First-principles data

Zr3Ge3N8 (R3), neutral Ge vacancy, 28-atom cell, from the pure elements by GGA-PBE (remark: doubtful) => formation energy 6.00 eV
ordered Ge₀.₂₅Si₀.₇₅ (P3m1, No. 156) by GGA-PBEsol => lattice constant a 3.871 Å, lattice constant c 6.395 Å, density 3.140 g/cm³, mean distance to the nearest neighbour 2.371 Å, shortest distance between two atoms other than H 2.365 Å
Sn₂MgO₃ (P2₁/m, No. 11) by HSE06@PBE => calculated band gap 1.92 eV
TiO₂-II, (100) surface, 9.2-Å-thick slab by GGA-PBE => surface energy 1.08 J/m² [measured: TiO2 (rutile, P42/mnm): mean surface energy = 2.2 J/m² (surface enthalpy)]
BiSbSeTe₂ (Cm, No. 8), As(Se) defect (3-fold site), site fraction 1/6 by r²SCAN+D3(BJ) (remark: doubtful: the moment doesn't fit the electron count, so bands are partly filled on this k-mesh) => net spin moment of the cell 0.555 μB, largest spin moment on one atom 0.048 μB
Zn₃Cd₃SSe₅ (P3m1, No. 156), S(Se)× defect (site 2 of 5), supercell of 36 atoms by GGA-PBEsol => mean outward shift of the defect site's first shell of neighbours -0.092 Å, largest shift of a host atom 0.096 Å
CoMnNb₂Sb₂ (R3m, No. 160) by GGA-PBE => lattice constant a 4.244 Å, lattice constant c 20.59 Å
GeHfO₄ (P2₁/m, No. 11), (010) surface, 5.8-Å-thick slab by GGA-PBEsol => electron affinity 3.32 eV